Simulation summary

Task: estimate the r2SCAN+rVV10 result for a t-ZrO₂ (110) slab in vacuum (P42/nmc, 6 cation layers) (indexed on a 3.6 × 3.6 × 5.2 Å cell, with 4 H2O taken up on each face per 26 Å² cell) (remark: not checked against measurements; some molecules are loosely bound and turn easily; sensitive to the arrangement of H).
Answer: magnitude of the difference between its faces' vacuum levels 0.00 eV and change in ionisation energy from the bare film (from the bulk band edge, mean of both faces) -1.38 eV

Q: What does PBEsol on r2SCAN+rVV10 geometries give for an isolated slab with 8 metal-atom layers built from bulk ferroelectric Pca21 Hf₀.₅Zr₀.₅O₂ in the (110) orientation (polar axis c, Hf and Zr in alternate planes, with 1 HF taken up on each face per 37 Å² cell) (remark: not checked against measurements; sensitive to the arrangement of H)?
A: The magnitude of the difference between its faces' vacuum levels is 0.00 eV.

Task: estimate the LDA on r2SCAN+rVV10 geometries result for a free-standing (100) film of 6 cation layers cut from polar orthorhombic (Pca21) HfO2 (polar axis c, with 2 H2O taken up on each face per 25 Å² cell) (remark: not checked against measurements; sensitive to the arrangement of H).
Answer: magnitude of the difference between its faces' vacuum levels 0.01 eV